Co8MoNb2Ta [No. 156], P = 5 GPa by r²SCAN => theoretical band gap 0.0 eV
Al7Ag [No. 225] by HSE => theoretical band gap 0.0 eV
Ni9FeTi2 [No. 123] by PBEsol+DMFT => theoretical band gap 0.0 eV
Pd3Cu2 [R-3m] by HISS => theoretical band gap 0.0 eV
AlAg7 [No. 69], sheared by +4.5% between the [010] and [100] axes by r²SCAN => theoretical band gap 0.0 eV
Al2B4As3PSb2 [Cm], +3% uniaxial strain along [010], other dimensions held by HSE => theoretical band gap 1.0 eV
ScCd2CuTe4 [No. 42] by r²SCAN => theoretical band gap 1.3 eV
Mn2S3 [No. 167], P = 6 GPa by GGA-PBEsol => theoretical band gap 0.0 eV
Ga2AlN2P [No. 156] by DFT-LDA => theoretical band gap 0.0 eV
tetragonal SiS2 [I-42d], at 6 GPa by DD-PBE0 => theoretical band gap 3.6 eV
Bi3PtNi [No. 11] by HISS+SOC => theoretical band gap 0.0 eV
CuTi6P2 [No. 189] by HSE => theoretical band gap 0.0 eV